NbWS2Se2 [Cm], two-dimensional structure, layer number N = 1 by PBE+D3(BJ) → cleavage energy 0.62 J/m^2
Nb6C5N [P-31m] by WC → calculated energy band gap 0.00 eV
Ga4Se3S [P3m1], Hg(Ga) center (site 1 of 4), on 1 of 16 sublattice sites by PBE+D3(BJ) (remark: doubtful) → energy of substitution 1.48 eV
Zn2SeTe [R3m], Bi(Se) center, with 25% bismuth by PBEsol → a-axis length 4.216 Å, cell parameter along the c axis 20.18 Å, mean dopant-site bond length (CN = 4) 2.633 Å, change in cell volume per atom 3.515 %